Calculated properties

PBEsol gives FeCoPt2 (Pmmm) a lattice parameter a of 2.674 Å, a b of 3.685 Å, a unit-cell edge length c of 5.356 Å, a theoretical density of 15.89 g/cm³, an avg. NN distance rNN of 2.638 Å and a minimum nearest-neighbour distance of 2.634 Å.
r2SCANh gives a neutral S vacancy defect (next to 3 Cd and 1 Zn) in Cd3 S3 Se1 Zn1 (#38) (32-atom cell) a calculated largest spacing between adjacent energy levels near the Fermi level of 2.412 eV and a calculated energy of the lowest unoccupied state relative to the highest occupied state of 2.412 eV.
PBEsol predicts that Ge4 Se1 Te3 Zn4 (#156) (remark: doubtful: the cell and its end members may not have kept one structure) has a formation energy referenced to the P3m1 phases of ZnGeTe and ZnGeSe of 7.825 meV/atom.
MACE-MPA-0+D3(BJ) (machine-learned potential) gives Cd1 Hg2 O6 Se1 (#2) a formation energy from the elements of -0.85 eV per atom.
r2SCAN+D3(BJ) gives neutral Se on the S site (site 1 of 6) in Hf4 S6 Se4 Zr1 (#156) (45-atom cell) a calculated largest spacing between adjacent energy levels near the Fermi level of 0.883 eV and a calculated energy of the lowest unoccupied state relative to the highest occupied state of 0.883 eV.
PBEsol predicts that an Ag1 Cu1 In2 S4(1 0 0) slab (#121) (5.6 Å film) has a specific surface energy of 0.58 J/m².
HSE06 gives a thin (0001)-oriented layer of Ge1 Ir1 Zn2 (about 8 Å thick (on the ordered crystal's own axes), with Cu for the outermost Zn) an electron work function of 4.45 eV.
PBEsol predicts that cesium tin(IV) chloride (Cs2SnCl6) (#164) has a K0 of 10 GPa.
PBEsol+DMFT predicts that NaNiF3 (Cmcm) (remark: not the ground state) has a long-time d-shell moment in the paramagnet (maximum over sites) of 1.931 Bohr magnetons and a largest instantaneous d-shell moment m_inst of 1.948 Bohr magnetons.
r2SCAN+D3(BJ)-ATM gives the (10-10) surface of Hf6GaSb2 (P-62m) (19.4 Å film) an electron work function of 3.86 eV.
HSE12s gives neutral Se on the S site (site 3 of 7) in Mo3 S7 Se1 Ta1 (#156) (48-atom cell) a density of states within about 0.4 eV of the Fermi energy of 0.158 states/eV per atom.
PET-OMat-S (machine-learned potential) predicts that H at the Li position in ferroelectric LN (1 in 14) has a substitution energy of 2.22 eV.
vdW-DF gives In at the Ge position in chalcopyrite magnesium germanium arsenide (1 in 8) (remark: doubtful: it includes the strain energy of another functional's geometry) a substitution energy of 0.25 eV.
LDA predicts that Co4 Cu1 (#166) has a net magnetic moment μ of 1.22 μB/atom.
r2SCAN+D3(BJ) gives Ag2 Br1 Cl3 (#6) a cell volume per atom of 24.7 A^3/atom.
PBEsol gives a neutral Cs vacancy defect in B1 Cl2 Cs1 O3 Zn2 (#155) (36-atom cell) (remark: doubtful: the moment doesn't fit the electron count, so bands are partly filled on this k-mesh) a total spin moment per cell of 0.555 Bohr magnetons and a maximum site-projected spin moment of 0.029 Bohr magnetons.